formula  symmetry  system  method  result
CaMg11Pd  P-1  -  AM05  density of electronic states g(E) within roughly 0.4 eV on either side of the Fermi level 0.497 states/eV per atom
Ti2Sn  Pnma  (001) surface, 12.8 Å film  PBEsol  work function φ 3.5 eV
CaFe2Si2  I4/mmm  (101) surface, 7.2 Å film  r2SCAN  average nearest-neighbor distance 2.388 Å; slab thickness between the outermost nuclei 6.305 Å; separation of the closest pair of atoms 2.213 Å
SrCa<sub>3</sub>Rh<sub>2</sub>Ag<sub>2</sub>N<sub>2</sub>  #69  -  PBEsol  density of electronic states g(E) within roughly 0.4 eV on either side of the Fermi level 0.384 states/eV per atom; polycrystalline shear modulus in the Voigt-Reuss-Hill approximation 41.04 GPa; polycrystalline Young's modulus (Hill) 105.0 GPa; highest zone-center phonon frequency of the computed cell 829.0 cm^-1; enthalpy of mixing ΔH<sub>mix</sub> from the P4/mmm end members Ca<sub>2</sub>RhAgN and Sr<sub>2</sub>RhAgN 11.49 meV atom⁻¹; VRH Poisson's ratio 0.279
ZnGa<sub>2</sub>O<sub>4</sub> spinel  -  -  HSE06  calculated maximum gap around the Fermi energy 4.387 eV; calculated ε(lowest unoccupied) − ε(highest occupied) 4.387 eV
ZnCdSe<sub>4</sub>  #14  -  MACE-MPA-0 (machine-learned potential)  aggregate shear-wave velocity V<sub>S</sub> 1.837 km/s; Debye temperature derived from elastic moduli 213.4 K
Hf<sub>4</sub>MoC<sub>3</sub>N<sub>2</sub>  #166  neutral V<sub>C</sub> center (next to 6 Hf), 30-atom cell, from the pure elements  r2SCAN  energy of formation 2.7 eV
In3Al2GaAs3Sb3  P31m  -  r2SCAN  calculated energy gap 0.3 eV